Computed values

low-density non-crystalline InGaZnO4 (mass density 5.24 g/cm³), O atom (bonded to 3 In and 1 Ga; 3.14 Å from the defect) at an O vacancy holding one H (charge -1; as H on metal; the missing O was bonded to 1 In, 1 Ga and 1 Zn; nearest metals Zn at 1.5 Å, Ga at 1.9 Å, In at 2.2 Å, Zn at 2.7 Å and In at 3.1 Å)
functional: HSE06 on r2SCAN geometries
remark: such values missed their lab check; a learned potential made the glass; metals trap two of the electrons, and in HSE06 such forms are almost never as stable as charge +1
¹⁷O QCC (C_Q): -2.16 MHz

amorphous SiO2 with free OH (rearranged, 5.5 HCl adsorbed per nm²), 1.45 nm² cell
functional: r2SCAN+rVV10
remark: a rebuilt layer, which a real surface needn't reach; from a provisional projection; one patch of a glass that a learned potential made
mean ICOHP per Cl-Si bond, added Cl with 1 Si neighbors: -8.14 eV
mean Cl-Si bond order (ICOBI) for added Cl bonded to 1 Si: 0.91